First-principles data

Crystal & Space group & System & Functional & Remark & Result \\
\hline
SnSi₅C₆ & #156 & +2.25% biaxial strain in the (0001) plane, other dimensions held & GGA-PBE & doubtful & strain energy per atom 17.34 meV atom⁻¹ \\
ordered Ga₀.₅Al₀.₅P & #31 & +3% biaxial strain in the (001) plane & GGA-PBE & - & strain energy per atom 14.27 meV atom⁻¹; mean in-plane normal stress in the tension-positive convention 3.534 GPa \\
Pd₂Co₃ & #139 & - & SevenNet-0 (machine-learned potential) & - & bulk elastic modulus 165 GPa \\
Cd₂ZnCl₆ & - & freestanding sheet & HSE06@PBE & - & theoretical Eg (direct) 5.309 eV \\
Sn2ZrS6 & P-3m1 & - & RPBE & doubtful & hole effective mass (harmonic mean over directions) 0.818 m₀ \\
MgCdTe2 & I-42d & - & r²SCAN+rVV10 & - & structural energy difference relative to the R3m form 0.00 meV atom⁻¹ \\
AgAuPd2In8 & P422 & - & GGA-PBEsol & - & E_form -0.27 eV atom⁻¹ \\
Sn2SiGeO8 & Pmmm & - & PBEsol+D3 & doubtful: it includes the strain energy of another functional's geometry & E_form -1.97 eV atom⁻¹ \\
Ba2BiTaO6 & R-3 & -0.8% biaxial strain in the (0001) plane & r²SCAN & - & cell volume per atom 15.7 Å3/atom \\
ordered TiSi₀.₅Ge₀.₅ & #12 & +1.8% shear strain between [001] and [010] & DFT-LDA & - & theoretical energy band gap 0.00 eV \\
YTaBr₂Cl₆ & #1 & - & PBE+D3(BJ) & - & theoretical energy band gap 1.60 eV \\
Zr₃Si₃N₈ & #146 & +1.2% biaxial strain in the (0001) plane & GGA-PBEsol & - & cell volume per atom 11.9 Å3/atom \\
Sn₂OF₂ & #12 & - & GW (G0W0@PBE) & - & theoretical energy band gap 3.44 eV \\
ordered Ta₀.₅Nb₀.₅C & #187 & -2.4% biaxial strain in the (0001) plane, other dimensions held & DFT-LDA & - & avg. NN distance rNN 2.210 angstrom; d_min(Nb–first shell) 2.215 angstrom; maximum first-shell Nb–neighbour separation r_max 2.215 angstrom \\
zinc blende Si₀.₅Ge₀.₅ & - & - & GFN1-xTB (tight binding) & - & VRH shear modulus G 39.03 GPa; modulus of elasticity (Hill average) 100.0 GPa; structural energy difference relative to the R3̄m form 18.65 meV atom⁻¹ \\
Ga₃AlP₃As & #8 & -1.5% biaxial strain in the (010) plane & GGA-PBEsol & - & maximum first-shell Al–neighbour separation r_max 2.423 angstrom; perpendicular strain ε⊥ along the (010) normal 0.920 % \\
CoNiSi₂ & #26 & at 3 GPa & GGA-PBE & - & average DOS within approximately ±0.2 eV of the Fermi level 0.337 states/eV per atom \\
ordered Cd₀.₅Mg₀.₅O & #156 & - & GGA-PBE & doubtful & static k value 8.6 \\
orthorhombic SiS₂ & - & - & PBE+D3(BJ) & - & hole effective mass (harmonic mean over directions) 1.512 m₀ \\
TiAl & #129 & -1.5% uniaxial strain along [100] & rSCAN & - & cell volume per atom 16.2 Å3/atom \\
BaMg₂Pb & #123 & - & PET-MAD-S 1.6 (machine-learned potential) & - & VRH shear modulus G 13.77 GPa; modulus of elasticity (Hill average) 35.40 GPa; stiffness matrix element C11 33.75 GPa; stiffness matrix element C12 20.40 GPa; stiffness matrix element C13 24.10 GPa; stiffness matrix element C33 49.22 GPa \\
PbCaSb4O12 & P-31m & - & DFT-LDA & doubtful: it includes the strain energy of another functional's geometry & E_form -1.92 eV atom⁻¹ \\
PbZn₅SeTe₅ & #156 & - & HSE06@PBE & doubtful: the step to a band edge, which was taken from another method's bands, may not hold here & theoretical Eg (direct) 0.907 eV \\
ScInN2 & P4/mmm & - & SevenNet-0 (machine-learned potential) & - & bulk elastic modulus 185 GPa \\
GaAl₂As₃ & #156 & - & GFN1-xTB (tight binding) & - & cell volume per atom 22.4 Å3/atom \\
β-Li₃N & #194 & - & vdW-DF2 & without LO-TO splitting & ω_max(Γ) 604 cm-1 \\
In₃GaSe₂S₂ & #156 & - & DFT-LDA & doubtful: it includes the strain energy of another functional's geometry & E_form -0.53 eV atom⁻¹ \\
GaSb₃SeTe₅ & #44 & +1% uniaxial strain along [010] & GGA-PBEsol & - & maximum first-shell Ga–neighbour separation r_max 3.095 angstrom; average strain perpendicular to the loading direction -0.173 % \\
anatase-type ZrO2 & I41/amd & -1% biaxial strain in the (001) plane & r²SCAN & - & strain energy per atom 2.341 meV atom⁻¹; mean in-plane normal stress in the tension-positive convention -2.620 GPa \\
ZrGeO₄ & #166 & +2.4% shear strain between [1-100] and [0001] & GGA-PBEsol & doubtful & hole effective mass (harmonic mean over directions) 2.465 m₀ \\
Pb₅SnS₄Se₂ & #12 & - & PET-OMAD-S (machine-learned potential) & without LO-TO splitting & ω_max(Γ) 203 cm-1 \\
ordered Nb₀.₇₅Ta₀.₂₅O₂ & #21 & +1.5% shear strain between [100] and [001] & PET-MAD-S 1.6 (machine-learned potential) & - & strain energy per atom 1.819 meV atom⁻¹; stress in shear 3.144 GPa \\